Simulation summary

Zn₈ScO₅(BO₃)₂(OH)₃ (C2, no. 5) (spin-paired calculation) was studied in r²SCANh, where its enthalpy of formation equals -1.82 eV/atom. Within r²SCAN+rVV10, Gd₂Os (Pnma, no. 62) is found to have a mean atomic volume of 23.9 Å³ per atom.